trigonal Cd₂PI [#156], uniaxially strained by +3% along [112̄0] by PBEsol -> min. optical phonon freq. at Γ (imag. as negative) 31.63 cm-1
tetragonal FePd₃Cu₃Al [#115], biaxial ε∥ = +1.6%, (001) plane by PBEsol -> cell parameter a 3.754 angstrom, unit cell dimension c 7.444 angstrom, density 9.385 g/cm³, mean nearest-neighbor separation 2.615 angstrom, minimum first-shell distance around Fe 2.654 angstrom, maximum distance from Fe to its first-shell neighbors 2.698 angstrom
rhombohedral AgCu₂Ti₂ [#160] by PBE -> ρ0λ along c 12.79 10⁻¹⁶ Ω m²
Zr [Fm-3m] by WC -> K0 96 GPa [experimental value: Zr (P63/mmc): bulk modulus = 89.2 GPa]
MgLaYO4 [I4mm] by r2SCAN -> average volume per atom 12.7 Å3/atom
orthorhombic WTiO₄ [#65], biaxial ε∥ = +0.75%, (001) plane by revPBE -> density of electronic states g(E) within roughly 0.2 eV on either side of the Fermi level 0.643 states/eV per atom, E_strain 1.467 meV/atom, half-trace of the in-plane stress tensor (compression negative) 2.818 GPa
monoclinic WReS₃Te [#11] by rVV10 -> formation enthalpy -0.44 eV/atom
monoclinic Ti₂SiO₆ [#5], -3% [001] uniaxial strain, lateral dimensions fixed by AM05 -> computed direct band gap 3.610 eV
HfZrO4 [Pc] by HSE06@PBE -> computed band-gap energy 5.94 eV
trigonal GaAlNP [#156] by PET-OMAD-S (machine-learned potential) -> average volume per atom 15.0 Å3/atom
trigonal WSiC₂ [#156], uniaxially strained by -1% along [112̄0] by PBEsol -> cell parameter a 3.092 angstrom, unit cell dimension c 16.68 angstrom, density 8.566 g/cm³, mean nearest-neighbor separation 1.930 angstrom, minimum first-shell distance around W 2.012 angstrom, maximum distance from W to its first-shell neighbors 2.126 angstrom
trigonal BAl₇N₈ [#156] by RPBE -> computed direct band gap 3.983 eV
Mo3S5Te, sheet by PBEsol (remark: doubtful) -> VBM depth below vacuum 5.27 eV
Al2AsSb [P3m1] by PBEsol -> K0 61 GPa
tetragonal Sc₃InAl₂N₆ [#99] by PBE -> formation enthalpy -1.15 eV/atom
tetragonal Ag₃CuNi₂Sn₂ [#115], uniaxially strained by +0.8% along [100] by PBE -> unit cell dimension c 6.843 angstrom, density 9.448 g/cm³, mean nearest-neighbor separation 2.743 angstrom, minimum first-shell distance around Sn 2.713 angstrom, maximum distance from Sn to its first-shell neighbors 3.252 angstrom, average lateral strain -0.331 %
monoclinic titanium orthosilicate (TiSiO₄) [#3] by AM05 (remark: doubtful) -> mh* (harmonic average over directions) 2.383 m0
rhombohedral PbSc₂B₂O₇ [#155] by HSE03 -> computed band-gap energy 5.28 eV
cobalt(II) bromide (CoBr₂), two-dimensional crystal by LDA -> magnetic moment per atom 0.33 μ_B/atom
GeBiSbSe₄, two-dimensional crystal by HSE06@PBE (remark: doubtful) -> VBM depth below vacuum 5.25 eV
AuCdSb [F-43m], -1.2% uniaxial strain along [001] by PBE -> average volume per atom 24.7 Å3/atom
orthorhombic magnesium manganite (MgMn₂O₄) [#70] by PBE -> electron effective mass 1.06 m0
rhombohedral SnSc₂Te₄ [#166] by rev-vdW-DF2 -> computed band-gap energy 0.30 eV
tetragonal HfZrS₄ [#125] by LDA -> average volume per atom 19.5 Å3/atom